Relaxed structures from a DFT study of interstitial H at the 1/2⟨111⟩ screw dislocation in Ta (Im-3m)

They can include metastable forms and reference structures, such as a clean host or a free molecule. Learned potentials proposed many of the starting structures, and made any amorphous part.

The defect in the dipole's cell (HTa405), relaxed in PBEsol with the first 204 atoms held:
406
Lattice="20.1175 -20.9409 1.3583 20.1175 20.9409 -1.3583 0 0 8.5265" pbc="T T T"
Ta 15.443 8.143 -0.408
Ta 23.479 8.151 -0.363
Ta 23.48 12.792 -0.355
Ta 19.458 5.823 -0.274
Ta 19.456 10.471 -0.34
Ta 19.476 1.164 -0.065
Ta 6.075 5.815 -0.018
Ta 15.485 -1.178 0.117
Ta 10.098 3.543 0.249
Ta 4.705 -1.177 0.336
Ta 10.095 8.146 0.263
Ta 11.452 -3.509 0.509
Ta 14.115 5.815 0.529
Ta 26.17 12.791 0.496
Ta 11.443 -8.153 0.598
Ta 18.118 8.146 0.607
Ta 22.138 10.472 0.596
Ta 8.746 1.156 0.714
Ta 4.737 3.485 0.741
Ta 22.138 15.115 0.682
Ta 18.129 3.491 0.756
Ta 7.401 -5.836 0.891
Ta 14.124 1.143 0.868
Ta 18.154 -1.172 1.024
Ta 8.749 5.826 1.104
Ta 18.168 -5.827 1.238
Ta 3.366 -3.504 1.169
Ta 7.351 -1.213 1.179
Ta 22.187 -12.796 1.279
Ta 18.167 -10.471 1.303
Ta 22.187 -8.145 1.292
Ta 14.141 -3.52 1.258
Ta 26.201 -10.47 1.424
Ta 14.135 -8.151 1.41
Ta 12.771 8.145 1.365
Ta 3.385 1.16 1.489
Ta 12.771 3.489 1.484
Ta 16.779 10.472 1.513
Ta 24.824 10.471 1.48
Ta 10.095 -5.832 1.634
Ta 10.096 -1.192 1.639
Ta 16.785 5.818 1.579
Ta 20.797 8.15 1.568
Ta 20.796 12.794 1.581
Ta 24.825 15.109 1.56
Ta 20.803 3.499 1.711
Ta 16.803 1.158 1.829
Ta 7.421 3.49 1.853
Ta 6.049 -3.521 2.023
Ta 16.823 -3.507 2.117
Ta 12.84 -1.213 2.105
Ta 20.849 -10.471 2.239
Ta 20.847 -5.822 2.173
Ta 11.442 5.825 2.249
Ta 24.862 -12.799 2.291
Ta 16.826 -8.151 2.261
Ta 12.789 -5.837 2.379
Ta 6.066 1.143 2.444
Ta 15.443 8.143 2.435
Ta 23.479 8.151 2.48
Ta 19.456 10.471 2.502
Ta 23.48 12.792 2.488
Ta 11.444 1.152 2.59
Ta 15.453 3.483 2.594
Ta 19.458 5.823 2.568
Ta 8.746 -8.153 2.663
Ta 8.739 -3.509 2.764
Ta 19.476 1.164 2.777
Ta 6.075 5.815 2.825
Ta 19.502 -3.498 3.03
Ta 15.485 -1.178 2.959
Ta 23.519 -15.124 3.134
Ta 10.098 3.543 3.091
Ta 10.095 8.146 3.105
Ta 23.526 -10.471 3.228
Ta 19.508 -8.149 3.173
Ta 15.482 -5.833 3.197
Ta 4.705 -1.177 3.178
Ta 26.17 12.791 3.339
Ta 27.534 -12.796 3.361
Ta 11.443 -8.153 3.44
Ta 11.452 -3.509 3.352
Ta 14.115 5.815 3.371
Ta 18.118 8.146 3.449
Ta 22.138 10.472 3.438
Ta 22.138 15.115 3.524
Ta 8.746 1.156 3.556
Ta 4.737 3.485 3.583
Ta 18.129 3.491 3.598
Ta 7.401 -5.836 3.733
Ta 14.124 1.143 3.71
Ta 18.154 -1.172 3.866
Ta 8.749 5.826 3.946
Ta 3.366 -3.504 4.011
Ta 7.351 -1.213 4.021
Ta 22.187 -12.796 4.121
Ta 18.167 -10.471 4.145
Ta 22.187 -8.145 4.134
Ta 18.168 -5.827 4.08
Ta 14.141 -3.52 4.1
Ta 12.771 8.145 4.207
Ta 26.201 -10.47 4.266
Ta 14.135 -8.151 4.252
Ta 3.385 1.16 4.331
Ta 12.771 3.489 4.326
Ta 24.824 10.471 4.322
Ta 16.785 5.818 4.422
Ta 20.797 8.15 4.41
Ta 16.779 10.472 4.355
Ta 20.796 12.794 4.423
Ta 24.825 15.109 4.402
Ta 10.095 -5.832 4.476
Ta 10.096 -1.192 4.481
Ta 20.803 3.499 4.553
Ta 16.803 1.158 4.671
Ta 7.421 3.49 4.695
Ta 6.049 -3.521 4.865
Ta 12.84 -1.213 4.947
Ta 20.846 -5.822 5.015
Ta 16.823 -3.507 4.959
Ta 24.862 -12.799 5.134
Ta 20.849 -10.471 5.081
Ta 16.826 -8.151 5.103
Ta 11.441 5.825 5.091
Ta 12.789 -5.837 5.221
Ta 6.066 1.143 5.286
Ta 15.443 8.143 5.277
Ta 23.479 8.151 5.322
Ta 19.456 10.471 5.344
Ta 23.48 12.792 5.33
Ta 11.444 1.152 5.432
Ta 15.453 3.483 5.436
Ta 19.458 5.823 5.41
Ta 8.746 -8.153 5.505
Ta 8.739 -3.509 5.606
Ta 19.476 1.164 5.619
Ta 6.075 5.815 5.667
Ta 15.485 -1.178 5.801
Ta 19.502 -3.498 5.872
Ta 10.098 3.543 5.934
Ta 10.094 8.146 5.947
Ta 23.519 -15.124 5.976
Ta 19.508 -8.149 6.015
Ta 15.482 -5.833 6.039
Ta 4.705 -1.177 6.02
Ta 23.526 -10.471 6.07
Ta 27.534 -12.796 6.204
Ta 11.452 -3.509 6.194
Ta 14.115 5.815 6.213
Ta 26.17 12.791 6.181
Ta 11.443 -8.153 6.282
Ta 18.118 8.146 6.291
Ta 22.138 10.472 6.28
Ta 8.746 1.156 6.398
Ta 4.736 3.485 6.425
Ta 18.129 3.491 6.441
Ta 22.138 15.115 6.365
Ta 7.401 -5.836 6.575
Ta 14.124 1.143 6.553
Ta 18.154 -1.172 6.708
Ta 8.749 5.826 6.788
Ta 18.168 -5.827 6.922
Ta 3.366 -3.504 6.854
Ta 14.141 -3.52 6.942
Ta 7.351 -1.213 6.863
Ta 22.187 -12.796 6.963
Ta 18.167 -10.471 6.987
Ta 22.187 -8.145 6.976
Ta 12.771 8.145 7.049
Ta 26.201 -10.47 7.108
Ta 14.135 -8.151 7.094
Ta 3.385 1.16 7.173
Ta 12.771 3.489 7.168
Ta 16.779 10.472 7.197
Ta 24.824 10.471 7.163
Ta 24.825 15.109 7.244
Ta 10.095 -5.832 7.318
Ta 10.096 -1.192 7.323
Ta 16.785 5.818 7.263
Ta 20.797 8.15 7.252
Ta 20.796 12.794 7.264
Ta 20.803 3.499 7.395
Ta 16.803 1.158 7.513
Ta 7.421 3.49 7.536
Ta 6.049 -3.521 7.707
Ta 16.823 -3.507 7.802
Ta 12.839 -1.213 7.789
Ta 20.849 -10.471 7.924
Ta 16.826 -8.151 7.946
Ta 20.847 -5.822 7.858
Ta 11.442 5.825 7.933
Ta 24.862 -12.799 7.976
Ta 12.789 -5.837 8.063
Ta 6.066 1.143 8.128
Ta 8.746 -8.153 8.347
Ta 11.444 1.152 8.274
Ta 15.453 3.483 8.277
Ta 8.739 -3.509 8.448
Ta 19.502 -3.498 8.715
Ta 23.519 -15.124 8.819
Ta 23.526 -10.471 8.913
Ta 19.508 -8.149 8.858
Ta 15.482 -5.833 8.882
Ta 27.534 -12.796 9.046
Ta 20.805 17.442 -1.095
Ta 11.43 10.47 -0.601
Ta 27.516 10.473 -0.531
Ta 15.444 12.798 -0.393
Ta 23.48 3.508 -0.221
Ta 19.461 15.119 -0.248
Ta 34.267 3.538 -0.113
Ta 19.479 19.776 -0.008
Ta 30.182 1.224 0.226
Ta 30.21 5.837 0.262
Ta 27.529 -3.493 0.414
Ta 36.926 -1.16 0.412
Ta 27.533 -8.146 0.534
Ta 26.17 8.153 0.488
Ta 14.105 10.47 0.474
Ta 26.159 3.525 0.636
Ta 18.119 12.796 0.62
Ta 22.137 5.828 0.66
Ta 31.558 -5.83 0.795
Ta 32.989 1.252 0.766
Ta 18.132 17.45 0.798
Ta 22.15 1.173 0.874
Ta 26.181 -1.142 1.027
Ta 32.905 5.843 1.012
Ta 22.175 -3.49 1.142
Ta 18.17 -15.112 1.22
Ta 35.574 -3.487 1.157
Ta 31.559 -1.181 1.189
Ta 28.864 8.156 1.299
Ta 14.135 -12.787 1.404
Ta 26.188 -5.815 1.369
Ta 28.846 3.521 1.381
Ta 12.771 12.794 1.379
Ta 24.822 5.835 1.541
Ta 10.094 -10.469 1.628
Ta 30.211 -8.148 1.636
Ta 35.623 1.186 1.576
Ta 16.787 15.124 1.606
Ta 30.206 -3.556 1.656
Ta 20.805 17.443 1.748
Ta 24.819 1.179 1.778
Ta 20.832 -19.777 1.911
Ta 34.233 -5.82 1.914
Ta 20.828 -1.164 1.963
Ta 31.57 3.521 1.976
Ta 16.831 -17.43 2.094
Ta 20.847 -15.119 2.149
Ta 24.851 -3.483 2.145
Ta 31.56 8.157 2.078
Ta 28.863 -1.158 2.154
Ta 11.43 10.469 2.241
Ta 16.826 -12.789 2.255
Ta 24.862 -8.143 2.307
Ta 2.036 -1.171 2.282
Ta 34.245 -1.147 2.297
Ta 27.516 10.472 2.311
Ta 12.789 -10.469 2.43
Ta 27.516 5.841 2.359
Ta 15.444 12.798 2.449
Ta 28.875 -10.471 2.5
Ta 28.862 -5.83 2.493
Ta 38.276 1.173 2.467
Ta 27.468 1.219 2.623
Ta 23.481 3.508 2.622
Ta 19.46 15.119 2.594
Ta 34.264 3.528 2.724
Ta 19.476 19.778 2.835
Ta 32.886 -3.497 2.882
Ta 23.502 -1.158 2.909
Ta 19.505 -17.441 2.996
Ta 30.222 1.197 3.064
Ta 30.214 5.835 3.104
Ta 15.486 -15.102 3.186
Ta 19.51 -12.792 3.161
Ta 23.52 -5.817 3.161
Ta 15.482 -10.469 3.262
Ta 27.533 -3.49 3.257
Ta 36.92 -1.16 3.255
Ta 26.17 8.152 3.33
Ta 14.105 10.47 3.317
Ta 27.534 -8.146 3.377
Ta 26.165 3.522 3.478
Ta 22.137 5.828 3.502
Ta 18.118 12.796 3.462
Ta 31.555 -5.828 3.637
Ta 32.96 1.224 3.583
Ta 18.131 17.451 3.64
Ta 22.152 1.172 3.715
Ta 22.176 -17.45 3.946
Ta 26.183 -1.141 3.868
Ta 32.907 5.843 3.854
Ta 22.176 -3.49 3.984
Ta 35.571 -3.485 4
Ta 31.556 -1.162 4.001
Ta 18.171 -15.112 4.063
Ta 28.863 8.156 4.142
Ta 14.136 -12.787 4.246
Ta 26.19 -5.816 4.212
Ta 28.856 3.51 4.221
Ta 12.771 12.794 4.221
Ta 35.604 1.182 4.416
Ta 24.823 5.834 4.383
Ta 16.788 15.125 4.449
Ta 10.094 -10.469 4.47
Ta 30.211 -8.148 4.478
Ta 30.209 -3.544 4.498
Ta 24.82 1.179 4.618
Ta 20.805 17.443 4.59
Ta 20.831 -19.777 4.753
Ta 34.232 -5.819 4.758
Ta 20.829 -1.164 4.805
Ta 31.569 3.518 4.816
Ta 16.827 -17.433 4.937
Ta 31.559 8.157 4.921
Ta 20.847 -15.119 4.991
Ta 24.851 -3.484 4.986
Ta 28.86 -1.159 4.997
Ta 16.826 -12.79 5.097
Ta 24.862 -8.143 5.149
Ta 2.035 -1.171 5.124
Ta 34.239 -1.143 5.14
Ta 11.43 10.47 5.083
Ta 27.516 5.84 5.202
Ta 27.516 10.472 5.153
Ta 12.789 -10.469 5.273
Ta 28.875 -10.471 5.343
Ta 28.863 -5.827 5.335
Ta 38.272 1.173 5.309
Ta 15.443 12.799 5.291
Ta 19.46 15.12 5.437
Ta 27.46 1.214 5.466
Ta 23.481 3.507 5.463
Ta 34.256 3.523 5.569
Ta 32.889 -3.502 5.722
Ta 19.478 19.778 5.676
Ta 19.503 -17.442 5.839
Ta 23.501 -1.159 5.751
Ta 30.208 1.199 5.894
Ta 30.208 5.836 5.946
Ta 15.483 -15.106 6.027
Ta 19.51 -12.792 6.003
Ta 23.519 -5.818 6.003
Ta 15.482 -10.469 6.104
Ta 27.53 -3.491 6.099
Ta 36.921 -1.158 6.098
Ta 27.534 -8.146 6.219
Ta 26.17 8.152 6.172
Ta 14.105 10.47 6.159
Ta 26.162 3.522 6.319
Ta 22.137 5.828 6.344
Ta 18.119 12.796 6.304
Ta 32.946 1.218 6.406
Ta 31.556 -5.829 6.479
Ta 18.132 17.451 6.483
Ta 22.15 1.172 6.558
Ta 26.176 -1.146 6.71
Ta 32.902 5.841 6.696
Ta 22.175 -17.45 6.788
Ta 22.175 -3.49 6.826
Ta 35.574 -3.485 6.843
Ta 31.537 -1.203 6.809
Ta 18.168 -15.113 6.904
Ta 28.863 8.157 6.984
Ta 14.135 -12.788 7.088
Ta 26.188 -5.817 7.053
Ta 28.849 3.51 7.065
Ta 12.771 12.794 7.063
Ta 24.821 5.835 7.225
Ta 10.094 -10.468 7.312
Ta 30.211 -8.148 7.321
Ta 30.201 -3.553 7.337
Ta 35.598 1.181 7.257
Ta 16.789 15.124 7.291
Ta 24.817 1.178 7.46
Ta 20.829 -19.777 7.595
Ta 34.231 -5.816 7.601
Ta 20.828 -1.164 7.648
Ta 31.566 3.52 7.655
Ta 16.823 -17.434 7.779
Ta 20.846 -15.119 7.833
Ta 24.849 -3.485 7.829
Ta 28.846 -1.157 7.841
Ta 31.559 8.157 7.763
Ta 16.825 -12.79 7.939
Ta 24.861 -8.144 7.991
Ta 2.036 -1.171 7.967
Ta 34.263 -1.158 7.98
Ta 27.515 5.841 8.042
Ta 12.789 -10.469 8.115
Ta 38.273 1.175 8.148
Ta 28.875 -10.471 8.185
Ta 28.862 -5.829 8.177
H 31.783 0.128 8.258
Ta 27.446 1.218 8.311
Ta 32.888 -3.497 8.573
Ta 23.5 -1.158 8.594
Ta 19.503 -17.441 8.681
Ta 19.509 -12.792 8.845
Ta 23.519 -5.818 8.845
Ta 15.481 -15.105 8.868
Ta 15.481 -10.47 8.946
Ta 22.177 -17.45 9.63

The defect in the dipole's cell (HTa405), relaxed in PBEsol with the first 207 atoms held:
406
Lattice="20.1175 -20.9409 1.3583 20.1175 20.9409 -1.3583 0 0 8.5265" pbc="T T T"
Ta 20.804 17.443 -1.094
Ta 11.43 10.471 -0.601
Ta 15.443 8.143 -0.408
Ta 15.443 12.799 -0.393
Ta 19.458 5.823 -0.274
Ta 19.456 10.471 -0.34
Ta 19.46 15.12 -0.248
Ta 19.476 1.164 -0.065
Ta 6.075 5.815 -0.018
Ta 15.485 -1.178 0.117
Ta 10.098 3.543 0.249
Ta 4.705 -1.177 0.336
Ta 10.095 8.146 0.263
Ta 27.534 -8.144 0.534
Ta 11.452 -3.509 0.509
Ta 14.115 5.815 0.529
Ta 14.104 10.471 0.475
Ta 18.118 8.146 0.607
Ta 18.118 12.797 0.62
Ta 8.746 1.156 0.714
Ta 4.737 3.485 0.741
Ta 22.138 15.115 0.682
Ta 18.129 3.491 0.756
Ta 14.124 1.143 0.868
Ta 18.154 -1.172 1.024
Ta 22.176 -3.49 1.143
Ta 8.749 5.826 1.104
Ta 18.168 -5.827 1.238
Ta 3.366 -3.504 1.169
Ta 7.351 -1.213 1.179
Ta 22.187 -12.796 1.279
Ta 22.187 -8.145 1.292
Ta 14.141 -3.52 1.258
Ta 26.201 -10.47 1.424
Ta 26.191 -5.814 1.37
Ta 12.771 8.145 1.365
Ta 12.771 12.797 1.38
Ta 3.385 1.16 1.489
Ta 12.771 3.489 1.484
Ta 16.779 10.472 1.513
Ta 30.212 -8.145 1.636
Ta 10.096 -1.192 1.639
Ta 16.785 5.818 1.579
Ta 20.796 12.794 1.581
Ta 16.786 15.125 1.607
Ta 24.825 15.109 1.56
Ta 20.804 17.443 1.748
Ta 16.803 1.158 1.829
Ta 34.231 -5.815 1.916
Ta 7.421 3.49 1.853
Ta 6.049 -3.521 2.023
Ta 20.829 -1.164 1.964
Ta 16.823 -3.507 2.117
Ta 12.84 -1.213 2.105
Ta 20.847 -5.822 2.173
Ta 11.442 5.825 2.249
Ta 11.43 10.471 2.241
Ta 24.862 -12.799 2.291
Ta 24.862 -8.143 2.306
Ta 2.035 -1.172 2.281
Ta 6.066 1.143 2.444
Ta 15.443 8.143 2.435
Ta 15.443 12.799 2.449
Ta 28.875 -10.47 2.5
Ta 28.865 -5.824 2.492
Ta 19.456 10.471 2.502
Ta 11.444 1.152 2.59
Ta 15.453 3.483 2.594
Ta 19.458 5.823 2.568
Ta 19.46 15.12 2.594
Ta 8.739 -3.509 2.764
Ta 19.476 1.164 2.777
Ta 6.075 5.815 2.825
Ta 19.502 -3.498 3.03
Ta 15.485 -1.178 2.959
Ta 23.519 -15.124 3.134
Ta 10.098 3.543 3.091
Ta 10.095 8.146 3.105
Ta 23.526 -10.471 3.228
Ta 23.52 -5.817 3.162
Ta 4.705 -1.177 3.178
Ta 14.104 10.471 3.317
Ta 27.534 -12.796 3.361
Ta 27.534 -8.144 3.376
Ta 11.452 -3.509 3.352
Ta 14.115 5.815 3.371
Ta 18.118 8.146 3.449
Ta 18.118 12.796 3.462
Ta 22.138 15.115 3.524
Ta 8.746 1.156 3.556
Ta 4.737 3.485 3.583
Ta 18.129 3.491 3.598
Ta 14.124 1.143 3.71
Ta 18.154 -1.172 3.866
Ta 8.749 5.826 3.946
Ta 3.366 -3.504 4.011
Ta 22.176 -3.49 3.985
Ta 7.351 -1.213 4.021
Ta 22.187 -12.796 4.121
Ta 22.187 -8.145 4.134
Ta 18.168 -5.827 4.08
Ta 14.141 -3.52 4.1
Ta 26.191 -5.814 4.212
Ta 12.771 8.145 4.207
Ta 12.771 12.797 4.222
Ta 26.201 -10.47 4.266
Ta 3.385 1.16 4.331
Ta 12.771 3.489 4.326
Ta 16.785 5.818 4.422
Ta 16.779 10.472 4.355
Ta 20.796 12.794 4.423
Ta 16.786 15.125 4.449
Ta 24.825 15.109 4.402
Ta 30.211 -8.145 4.478
Ta 10.096 -1.192 4.481
Ta 20.804 17.443 4.59
Ta 16.803 1.158 4.671
Ta 7.421 3.49 4.695
Ta 34.231 -5.815 4.759
Ta 20.829 -1.164 4.806
Ta 6.049 -3.521 4.865
Ta 12.84 -1.213 4.947
Ta 20.846 -5.822 5.015
Ta 16.823 -3.507 4.959
Ta 24.862 -12.799 5.134
Ta 24.862 -8.143 5.149
Ta 2.035 -1.172 5.123
Ta 11.441 5.825 5.091
Ta 11.43 10.471 5.083
Ta 28.875 -10.47 5.342
Ta 28.864 -5.824 5.334
Ta 6.066 1.143 5.286
Ta 15.443 8.143 5.277
Ta 19.456 10.471 5.344
Ta 15.443 12.799 5.292
Ta 11.444 1.152 5.432
Ta 15.453 3.483 5.436
Ta 19.458 5.823 5.41
Ta 19.46 15.12 5.436
Ta 8.739 -3.509 5.606
Ta 19.476 1.164 5.619
Ta 6.075 5.815 5.667
Ta 15.485 -1.178 5.801
Ta 19.502 -3.498 5.872
Ta 10.098 3.543 5.934
Ta 10.094 8.146 5.947
Ta 23.519 -15.124 5.976
Ta 23.52 -5.817 6.004
Ta 4.705 -1.177 6.02
Ta 23.526 -10.471 6.07
Ta 27.534 -12.796 6.204
Ta 27.534 -8.144 6.218
Ta 11.452 -3.509 6.194
Ta 14.115 5.815 6.213
Ta 14.104 10.471 6.159
Ta 18.118 8.146 6.291
Ta 18.118 12.796 6.304
Ta 8.746 1.156 6.398
Ta 4.736 3.485 6.425
Ta 18.129 3.491 6.441
Ta 22.138 15.115 6.365
Ta 14.124 1.143 6.553
Ta 18.154 -1.172 6.708
Ta 22.176 -3.49 6.827
Ta 8.749 5.826 6.788
Ta 18.168 -5.827 6.922
Ta 3.366 -3.504 6.854
Ta 14.141 -3.52 6.942
Ta 7.351 -1.213 6.863
Ta 22.187 -12.796 6.963
Ta 22.187 -8.145 6.976
Ta 12.771 8.145 7.049
Ta 26.201 -10.47 7.108
Ta 26.191 -5.814 7.054
Ta 12.771 12.797 7.063
Ta 3.385 1.16 7.173
Ta 12.771 3.489 7.168
Ta 16.779 10.472 7.197
Ta 24.825 15.109 7.244
Ta 30.211 -8.145 7.32
Ta 10.096 -1.192 7.323
Ta 16.785 5.818 7.263
Ta 20.796 12.794 7.264
Ta 16.786 15.125 7.291
Ta 16.803 1.158 7.513
Ta 7.421 3.49 7.536
Ta 34.231 -5.815 7.6
Ta 20.829 -1.164 7.649
Ta 6.049 -3.521 7.707
Ta 16.823 -3.507 7.802
Ta 12.839 -1.213 7.789
Ta 20.847 -5.822 7.858
Ta 11.442 5.825 7.933
Ta 24.862 -12.799 7.976
Ta 24.862 -8.143 7.991
Ta 2.035 -1.172 7.965
Ta 6.066 1.143 8.128
Ta 28.875 -10.47 8.185
Ta 28.865 -5.824 8.176
Ta 11.444 1.152 8.274
Ta 15.453 3.483 8.277
Ta 8.739 -3.509 8.448
Ta 19.502 -3.498 8.715
Ta 23.519 -15.124 8.819
Ta 23.52 -5.817 8.846
Ta 23.526 -10.471 8.913
Ta 27.534 -12.796 9.046
Ta 27.517 10.472 -0.53
Ta 23.477 8.153 -0.363
Ta 23.48 12.793 -0.354
Ta 23.478 3.507 -0.218
Ta 34.26 3.518 -0.123
Ta 19.477 19.777 -0.01
Ta 30.204 1.179 0.269
Ta 30.169 5.855 0.321
Ta 27.534 -3.489 0.415
Ta 36.924 -1.161 0.409
Ta 26.165 8.153 0.49
Ta 26.17 12.791 0.497
Ta 11.442 -8.15 0.599
Ta 26.161 3.52 0.641
Ta 22.137 10.473 0.596
Ta 32.957 1.203 0.72
Ta 22.136 5.828 0.661
Ta 31.557 -5.826 0.795
Ta 18.131 17.45 0.797
Ta 7.401 -5.836 0.892
Ta 22.15 1.172 0.875
Ta 26.18 -1.142 1.029
Ta 32.919 5.842 1.024
Ta 18.172 -15.115 1.218
Ta 35.571 -3.485 1.158
Ta 31.562 -1.16 1.195
Ta 18.17 -10.469 1.302
Ta 28.852 8.165 1.313
Ta 14.139 -12.787 1.4
Ta 14.136 -8.148 1.411
Ta 28.847 3.508 1.394
Ta 24.818 5.834 1.544
Ta 24.822 10.473 1.48
Ta 10.096 -10.463 1.629
Ta 10.095 -5.831 1.634
Ta 30.207 -3.545 1.649
Ta 35.604 1.175 1.561
Ta 20.796 8.15 1.568
Ta 20.802 3.499 1.711
Ta 24.82 1.179 1.782
Ta 20.83 -19.778 1.909
Ta 31.57 3.506 1.975
Ta 16.823 -17.439 2.086
Ta 20.847 -15.12 2.147
Ta 24.853 -3.483 2.148
Ta 31.56 8.158 2.082
Ta 20.85 -10.47 2.239
Ta 28.86 -1.154 2.151
Ta 16.828 -12.789 2.253
Ta 16.827 -8.15 2.261
Ta 34.243 -1.144 2.297
Ta 27.514 10.474 2.314
Ta 12.791 -10.466 2.431
Ta 12.789 -5.835 2.38
Ta 27.508 5.839 2.36
Ta 38.272 1.171 2.459
Ta 23.476 8.153 2.48
Ta 23.48 12.793 2.488
Ta 27.467 1.213 2.636
Ta 23.479 3.506 2.624
Ta 8.747 -8.152 2.664
Ta 34.26 3.521 2.716
Ta 19.477 19.777 2.832
Ta 32.885 -3.49 2.889
Ta 23.502 -1.157 2.912
Ta 19.502 -17.443 2.993
Ta 30.21 1.189 3.109
Ta 30.201 5.838 3.115
Ta 15.485 -15.108 3.184
Ta 19.51 -12.792 3.16
Ta 19.509 -8.149 3.173
Ta 15.483 -5.832 3.198
Ta 15.483 -10.468 3.26
Ta 27.535 -3.489 3.256
Ta 36.923 -1.159 3.251
Ta 26.166 8.154 3.332
Ta 26.17 12.792 3.34
Ta 11.443 -8.15 3.442
Ta 22.136 10.473 3.438
Ta 26.161 3.518 3.483
Ta 22.136 5.828 3.503
Ta 31.557 -5.826 3.637
Ta 32.958 1.212 3.559
Ta 18.131 17.451 3.639
Ta 7.401 -5.836 3.734
Ta 22.15 1.172 3.718
Ta 32.916 5.838 3.845
Ta 22.176 -17.45 3.944
Ta 26.181 -1.143 3.871
Ta 35.57 -3.484 4
Ta 31.563 -1.155 4.037
Ta 18.17 -15.114 4.06
Ta 18.169 -10.47 4.144
Ta 28.857 8.158 4.148
Ta 14.14 -12.787 4.243
Ta 28.849 3.508 4.233
Ta 14.136 -8.15 4.253
Ta 24.822 10.473 4.323
Ta 35.603 1.18 4.403
Ta 24.818 5.833 4.385
Ta 20.796 8.15 4.41
Ta 10.095 -10.466 4.472
Ta 10.095 -5.831 4.477
Ta 30.209 -3.544 4.491
Ta 24.818 1.177 4.623
Ta 20.802 3.499 4.553
Ta 20.831 -19.777 4.75
Ta 31.569 3.501 4.805
Ta 16.827 -17.436 4.929
Ta 31.559 8.159 4.921
Ta 20.847 -15.12 4.99
Ta 24.853 -3.483 4.99
Ta 28.861 -1.154 4.994
Ta 16.83 -12.789 5.095
Ta 20.851 -10.47 5.081
Ta 16.827 -8.149 5.103
Ta 34.242 -1.143 5.141
Ta 12.789 -5.836 5.222
Ta 27.501 5.838 5.201
Ta 27.514 10.474 5.156
Ta 12.788 -10.469 5.274
Ta 38.273 1.172 5.301
Ta 23.478 8.152 5.322
Ta 23.48 12.793 5.33
Ta 8.746 -8.152 5.506
Ta 27.462 1.208 5.478
Ta 23.479 3.506 5.466
Ta 34.265 3.52 5.556
Ta 32.885 -3.492 5.731
Ta 19.477 19.777 5.674
Ta 19.505 -17.443 5.835
Ta 23.501 -1.159 5.754
Ta 30.18 5.846 5.912
Ta 15.488 -15.105 6.025
Ta 19.513 -12.791 6.002
Ta 19.51 -8.148 6.015
Ta 15.483 -5.832 6.04
Ta 30.206 1.186 5.951
Ta 15.484 -10.466 6.102
Ta 27.534 -3.489 6.098
Ta 36.923 -1.159 6.094
Ta 26.167 8.155 6.176
Ta 26.17 12.791 6.181
Ta 11.442 -8.151 6.283
Ta 26.158 3.516 6.326
Ta 22.135 5.828 6.345
Ta 22.137 10.473 6.28
Ta 32.957 1.2 6.399
Ta 31.557 -5.826 6.479
Ta 18.131 17.45 6.481
Ta 7.401 -5.836 6.576
Ta 22.15 1.172 6.56
Ta 26.179 -1.145 6.714
Ta 32.971 5.858 6.667
Ta 22.177 -17.451 6.786
Ta 35.57 -3.485 6.842
Ta 18.173 -15.114 6.9
Ta 31.56 -1.163 6.879
Ta 18.171 -10.469 6.987
Ta 28.861 8.157 6.985
Ta 14.151 -12.776 7.079
Ta 14.135 -8.149 7.095
Ta 28.838 3.499 7.072
Ta 35.603 1.177 7.245
Ta 24.821 5.834 7.229
Ta 24.823 10.472 7.165
Ta 10.093 -10.466 7.315
Ta 10.095 -5.831 7.319
Ta 30.208 -3.547 7.333
Ta 20.796 8.15 7.252
Ta 20.802 3.499 7.395
H 31.292 5.33 7.396
Ta 24.818 1.178 7.467
Ta 20.831 -19.778 7.593
Ta 31.573 3.448 7.661
Ta 16.828 -17.438 7.771
Ta 20.848 -15.12 7.832
Ta 24.852 -3.483 7.832
Ta 28.857 -1.157 7.835
Ta 31.563 8.177 7.769
Ta 16.835 -12.786 7.937
Ta 20.851 -10.469 7.923
Ta 16.827 -8.149 7.946
Ta 34.243 -1.146 7.983
Ta 27.508 5.837 8.05
Ta 12.788 -10.464 8.116
Ta 12.789 -5.836 8.064
Ta 38.273 1.17 8.143
Ta 8.746 -8.151 8.348
Ta 27.462 1.211 8.319
Ta 32.886 -3.492 8.573
Ta 23.501 -1.158 8.596
Ta 19.503 -17.444 8.678
Ta 19.512 -12.791 8.845
Ta 15.502 -15.106 8.865
Ta 15.483 -10.468 8.947
Ta 19.51 -8.148 8.857
Ta 15.483 -5.831 8.882
Ta 22.176 -17.451 9.629
